Simulation summary

GFN1-xTB (tight binding) predicts that brookite TiO2 in Pbca (+0.8% uniaxial strain along [001]) has an energy relative to the unstrained structure of 0.368 meV/atom and a uniaxial stress (tension positive) of 1.524 GPa.
r2SCAN predicts that IrNi3 in Pm-3m has a mean density of states in a window of roughly ±0.2 eV centred on EF of 1.600 states/eV per atom, a directionally averaged bare plasma frequency of 6.761 eV and an orientation-averaged ρλ product of 4.361 10⁻¹⁶ Ω m².
HSE06 predicts that BaMg2H6 in P4/mmm has a cell volume per atom of 13.8 Å³/atom.
HSE06+D3(BJ) gives BiSbSeTe2 in P2/m (uniaxial strain ∥ [010]: +0.75%) a cell volume per atom of 29.7 Å³/atom.
HSEsol gives AgZr4InC2 in P-6m2 a mean density of states in a window of roughly ±0.2 eV centred on EF of 0.496 states/eV per atom.
r²SCANh predicts that Sr2HfS4 in I4/mmm has a calculated electronic band gap of 1.46 eV.
r²SCAN+rVV10 predicts that TiMoTe4 in Pmmn has a ΔEf of -0.46 eV per atom.
LDA gives Mg4Zn2In in R-3m (in the Mg4Au2In lattice) a mean density of states in a window of roughly ±0.2 eV centred on EF of 0.369 states/eV per atom.